compound	symmetry	system	method	remark	ionisation energy [eV]
(100)-oriented Ni$_5$O$_8$ surface	C2/m	4.5 Å thin film	r2SCAN+rVV10	not the ground state	5.99
AlGeTe$_3$	-	neutral $\mathrm{V_{Ge}}$ in a sheet, supercell size: 40 atoms	HSE06	doubtful	5.80
Cd4HgTe5	Cm	(010) surface, 4.6 Å film	WC	-	5.36
Hf$_3$Ti$_2$S$_2$Se$_8$	C2/m	nanosheet, 2 monolayers	r2SCAN+D3(BJ)	-	5.74
SrTcO3	C2/m	(110) surface, 10.4 Å film	LDA	-	3.94
Pb5Se2Te3	I4/mmm	(100) surface, 8.9 Å film	mBEEF	-	4.96
(110)-oriented MgMnBi$_2$S$_4$Br$_2$ surface	C2/m	11.1 Å thin film	r2SCAN	not the ground state	5.49
Br6Cs2U	Fm-3m	(111) slab, 6.4 Å thick film	r2SCAN	doubtful: the run may have ended in a false, metastable or unconverged electronic or spin state	4.67
(100)-oriented MgCd$_2$S$_2$Se surface	Imm2	10.4 Å thin film	PBEsol+D3	-	6.07
ordered W$_{0.4}$Mo$_{0.6}$Se$_2$	Cm	nanosheet, 1L	HSE06+D3(BJ)	-	5.63
(100)-oriented In$_4$GaAsSb$_4$ surface	Imm2	9.0 Å thin film	r2SCAN	-	4.77
(110)-oriented K$_2$PdF$_4$ surface	C2/m	5.0 Å thin film	LDA	-	4.51
(110)-oriented SrPdTe surface	I4$_1$md	9.4 Å thin film	SCAN+rVV10	-	3.80
CsLaSTe	R3m	(11-20) surface, 11.2 Å film	PBEsol	-	3.98
(11$\bar{2}$0)-oriented RbCrVCl$_6$ surface	P312	9.3 Å thin film	r2SCAN	-	5.37
(010)-oriented BaSnS$_3$ surface	Pnma	3.9 Å thin film	LDA	-	6.24
Sr4CaTe5	I4/mmm	(110) surface, 6.6 Å film	HSE06	-	5.17
(100)-oriented CsBi$_2$F$_7$ surface	Cmmm	7.3 Å thin film	PBEsol	-	6.58
(11$\bar{2}$0)-oriented TiSiC$_2$ surface	R3m	7.9 Å thin film	HSE06	doubtful: the cells may differ in a second way, such as a distortion that only some of them made, so their differences needn't come from the stated change	4.41
SrSbS2I	P21/m	(010) surface, 13.1 Å film	r2SCAN	-	5.18
In2AlAsSb2	I-4m2	(100) surface, 4.4 Å film	PBEsol+D3(BJ)	-	4.79
(100)-oriented ordered AlP$_{0.4}$Sb$_{0.6}$ surface	Imm2	4.2 Å thin film	PBEsol	-	5.51
(010)-oriented MgCdSSe surface	Cm	6.3 Å thin film	LDA	-	6.12
(100)-oriented In$_2$AlN$_2$As surface	Imm2	5.5 Å thin film	HSE06	-	5.67
(001)-oriented MgHf$_2$O$_5$ surface	Cmcm	5.2 Å thin film	r2SCAN	-	5.69
(110)-oriented MgTl$_2$Cl$_4$ surface	C2/m	10.8 Å thin film	SCAN	-	6.48
(11$\bar{2}$0)-oriented SrTe surface	P6$_3$/mmc	11.5 Å thin film	PBEsol	-	4.53
(11$\bar{2}$0)-oriented ordered MgSe$_{0.5}$Te$_{0.5}$ surface	R$\bar{3}$m	12.1 Å thin film	LDA	-	4.80
InGeTe$_3$	R$\bar{3}$	nanosheet, 1L	r2SCAN+D3(BJ)	-	5.51
Li$_2$PdBr$_6$	P$\bar{3}$1m	nanosheet, 3 monolayers	HSE06+D3	-	7.84
(100)-oriented ordered GaP$_{0.6}$As$_{0.4}$ surface	Imm2	5.9 Å thin film	HSE06	-	5.69
(111)-oriented CdO surface	Pm$\bar{3}$n	5.4 Å thin film	r2SCAN+rVV10	-	5.86